{"formula": "Ru2YCP", "sg": "Cmcm", "xc": "PET-OMAD-S (machine-learned potential)", "volume [Å³/atom]": 14.2}
{"formula": "Sn3VS3Se5", "sg": "Pm", "xc": "r²SCAN+D3(BJ)", "remark": "doubtful: it includes the strain energy of another functional's geometry", "formation energy [eV/atom]": -0.52}